Simulation summary

According to r2SCAN+rVV10, Fe2Ni2PdAs4 [C2/m] has a ρ of 7.77 g cm⁻³, an energy relative to the most stable decomposition products of 137 meV/atom, an E<sub>coh</sub> per atom of 4.17 eV/atom and a D(E<sub>F</sub>) of 0.45 per eV per atom.